Computed values

AuNaI4O12 (space group P1, triclinic), Zr_{I} defect (site 2 of 4), 1 in every 8 substituted
functional: r2SCAN+D3(BJ)-ATM
net spin moment of the cell: 1 μB
largest spin moment on one atom: 0.287 μB

Ni3PdSr2Ge4 (space group C222, orthorhombic), As_{Ge} defect (site 1 of 3), 1 in every 12 substituted
functional: rev-vdW-DF2
remark: doubtful: it includes the strain energy of another functional's geometry
substitution energy: -0.3 eV

Fe2MnF8 (space group I-42m, tetragonal)
functional: HISS
remark: not the ground state
theoretical band gap: 4.0 eV

ordered Cd0.4Zn0.6Te (space group R3m, rhombohedral), neutral Cd_{Te} defect (site 3 of 5), 40-atom simulation cell
functional: PBEsol
remark: doubtful
theoretical gap between filled and empty levels: 0.228 eV

TiZr2HfS8 (space group P1, triclinic)
functional: r2SCAN+D3(BJ)
lattice constant a: 3.603 Å
lattice constant b: 6.242 Å
lattice constant c: 12.17 Å

MgCaBa6 (space group I4/mmm, tetragonal)
functional: HSE06
theoretical band gap: 0.0 eV

RuNb4 (space group C2/m, monoclinic), (001) surface, 8.5-Å-thick slab
functional: WC
work function: 3.4 eV

CoFe2Rh6Ti3 (space group C2/m, monoclinic)
functional: PBEsol
bulk modulus: 225 GPa

Al2Zn3O6 (space group R3m, rhombohedral), neutral V_{Zn} defect (site 1 of 3), vs. pure elements, 44 atoms/cell
functional: MACE-MPA-0 (machine-learned potential)
defect formation energy: 4.7 eV

Sn5Ge5Si2 (space group P3m1, trigonal), Sb_{Ge} defect (site 1 of 5), 1 in every 15 substituted
functional: r2SCAN+D3(BJ)-ATM
remark: doubtful: it includes the strain energy of another functional's geometry
substitution energy: 0.6 eV

RbBeCl3 (space group Cmc21)
functional: CAM-B3LYP
theoretical widest gap near the Fermi level: 9.664 eV
theoretical gap between filled and empty levels: 9.664 eV

W2IrRh3Al2 (space group I4mm)
functional: HSE06
energy of formation: -0.8 eV per atom

AlCuSeTe (space group Cc, monoclinic), (010) surface, 16.3-Å-thick slab
functional: HISS
remark: doubtful: it includes the strain energy of another functional's geometry
surface energy: 0.4 J/m²

PdNi2 (space group P-3m1)
functional: r2SCAN
volume: 12 Å³ per atom

ZrHf3Mg3 (space group P63/m, hexagonal)
functional: PET-MAD-S 1.6 (machine-learned potential)
shear modulus (Hill average): 26.38 GPa
Young's modulus (Hill average): 69.96 GPa
elastic constant C11: 102.8 GPa
elastic constant C12: 66.95 GPa
elastic constant C13: 31.61 GPa
elastic constant C33: 136.8 GPa

Ni2CoFe2Mn (space group P4/mmm, tetragonal), (110) surface, 5.2-Å-thick slab
functional: PBEsol
density of states within about 0.2 eV of the Fermi level: 1.056 states/eV per atom
spin polarisation near the Fermi level: -43.22 %